formula & theory & minimum adatom–Cu distance at the TS of the lowest-barrier hop [Å] & z$_{TS}$ − z$_{top}$(clean) for the lowest-barrier hop [Å] & Bader charge at the saddle point for the most favorable hop [e] & abs(μ$_{spin}$) on the adatom (Hirshfeld, easiest-hop saddle) [μB] \\
\hline
single Ru atom adsorbed on Cu(100) & r2SCAN+rVV10 & 2.35 & 1.79 & 0.07 & 2.60 \\